Simulation summary

With DFT-LDA, we obtain for Sr2AgAuCo2Si4 in C222, No. 21 a D(E) averaged from about 0.2 eV below to about 0.2 eV above E_F of 0.768 states/eV per atom, a spin polarization ratio near the Fermi energy of -23.48 % and a max. atomic spin moment m_s of 0.838 μ_B.
Calculations on Sc2TeSe in P63/mmc with SCAN yield a D(E) averaged from about 0.2 eV below to about 0.2 eV above E_F of 0.394 states/eV per atom.
Calculations on In2SrF4 in I4/mmm with rVV10 yield a m_e* of 0.47 m_e.
Calculations on MgSc2SeS2Te in P1, No. 1 with GGA-PBEsol yield a G_VRH of 7.66 GPa, a Hill Young's modulus E_H of 20.64 GPa, a ν_VRH of 0.348, a polycrystalline longitudinal sound velocity of 3.207 km s⁻¹ and a polycrystalline shear wave velocity of 1.548 km s⁻¹.